When SiBr<sub>4</sub> + H<sub>2</sub>O<sub>2</sub> → SiBr<sub>3</sub>OOH + HBr (gas-phase protonolysis) is calculated with transition-state theory with Eckart tunneling on CCSD(T)//ωB97X-D3(BJ) (remark: the same calculation in ωB97M-V missed its lab check on rates; its basis overbinds saddles with such heavy atoms, so the barrier is probably too low), the log10 of the high-pressure-limit rate constant (cm³ molecule⁻¹ s⁻¹) at 100 °C is -27.7, the log10 of the high-pressure-limit rate constant (cm³ molecule⁻¹ s⁻¹) at 200 °C is -24.8, the log10 of the high-pressure-limit rate constant (cm³ molecule⁻¹ s⁻¹) at 300 °C is -22.8 and the log10 of the high-pressure-limit rate constant (cm³ molecule⁻¹ s⁻¹) at 400 °C is -21.4.
When the gas-phase protolysis Rh(EtCp)(CO)2 + CH3SH → Rh(CH3S)(CO)2 + EtCpH (EtCpH: 1-ethylcyclopentadiene) is calculated with transition-state theory with Eckart tunneling on PBE0-D3(BJ)//ωB97X-D3(BJ) (remark: the same calculation in ωB97M-V missed its lab check on rates; part of the path wasn't followed, so the barrier may be higher), the log10 of the high-pressure-limit rate constant (cm³ molecule⁻¹ s⁻¹) at 100 °C is -23.2, the log10 of the high-pressure-limit rate constant (cm³ molecule⁻¹ s⁻¹) at 200 °C is -20.9, the log10 of the high-pressure-limit rate constant (cm³ molecule⁻¹ s⁻¹) at 300 °C is -19.8 and the log10 of the high-pressure-limit rate constant (cm³ molecule⁻¹ s⁻¹) at 400 °C is -19.0.